Si2ClF5 (I4mm, No. 107); DFT-r2SCAN (remark: without LO-TO splitting); top zone-centre optical mode: 931 cm⁻¹
Nb2Co3Cu (R-3m); AM05; density of states N(E) averaged over approximately E_F ± 0.2 eV: 1.360 states/eV per atom
lutetium arsenate (P4/nbm, No. 125); DFT-HSE06; frequency of the lowest Γ-point optical mode (negative values denote imaginary frequencies): 107.8 cm⁻¹
VPd2Cu (P4/mmm, No. 123); DFT-HSE06; density of states N(E) averaged over approximately E_F ± 0.2 eV: 0.671 states/eV per atom; average band velocity magnitude at E_F: 4.311 10⁵ m/s; G_H: 68.26 GPa; Hill-averaged Young's modulus: 181.5 GPa; elastic stiffness constant C11: 296.0 GPa; elastic stiffness constant C12: 108.8 GPa
YClBr2 (C2/m, No. 12); DD-r²SCANH; computed direct band gap: 7.004 eV
In3GaP3As (Pm); DFT-HSE06; computed direct band gap: 1.195 eV
ordered MgSe0.5Te0.5 (R3m, No. 160), -1.2% biaxial strain in the (0001) plane; vdW-DF-cx; total energy per atom referenced to zero strain: 2.013 meV atom⁻¹; average of the two in-plane principal stresses (tension taken as positive): -0.874 GPa
VAuGa (P-62m); LAK (remark: not the ground state); density of states N(E) averaged over approximately E_F ± 0.2 eV: 0.554 states/eV per atom; near-E_F spin polarization: 69.09 %; max. atomic spin moment m_s: 2.243 Bohr magnetons
GaAlN2 (Pmmn), at 4 GPa; PET-MAD-S 1.6 (machine-learned potential); κ_l,avg (300 K): 17.79 W/(m·K); Tr(κ_L)/3 at 300 K with zero isotopic mass variance: 17.89 W/(m·K)
W2RuPt (P4/mmm, No. 123); PET-MAD-S 1.6 (machine-learned potential); bulk modulus: 296 GPa
Pb2Zn3S2Se3 (R3m, No. 160); DFT-r2SCAN; hole effective mass (harmonic mean over directions): 0.421 m_0
Ru8Ga (I4/mmm); SevenNet-l3i5 (machine-learned potential); G_H: 67.91 GPa; Hill-averaged Young's modulus: 189.0 GPa; elastic stiffness constant C11: 374.9 GPa; elastic stiffness constant C12: 234.3 GPa; elastic stiffness constant C13: 261.2 GPa; elastic stiffness constant C33: 349.9 GPa